DFT results

- CuMg2AlTe4 in I-4, light: 450, lifetime: 1, gap: HSE06, bands: semilocal: HSE06, with r2SCAN's spin-orbit correction calculated band gap Eg in the photovoltaic cell 2.36 eV
- KCaGd3Y2O5Cl6 in P31m: r2SCAN (remark: the magnetic order is undecided) largest atomic magnetic moment 6.88 Bohr magnetons, saturation magnetization 0.19 T, magnetic energy difference ΔE = E_other − EFM (lowest-energy other order) -24 meV per magnetic atom
- TaMo2AlB4 in Pmmm: r2SCAN bulk elastic modulus 274 GPa
- ScFeGeTe in P3m1: r2SCAN shear modulus 19 GPa, modulus of elasticity in tension 51 GPa
- CuPd2F6 in P21/c: r2SCAN+rVV10 E_f -1.54 eV per atom
- CoBr2 in Pna21, (001) surface plane: r2SCAN (remark: may be polar) surface energy γ 0.28 J/m^2
- Ca3ZrO5 in Pmc21: r2SCAN V/N 13.5 Å^3/atom
- CoWO3(CO3) in P21/c: r2SCAN+U V/N 10.7 Å^3/atom